{"formula": "Pd2Pt5Y", "sg": "#55", "xc": "HISS", "average DOS within approximately ±0.4 eV of the Fermi level [states/eV per atom]": 0.597}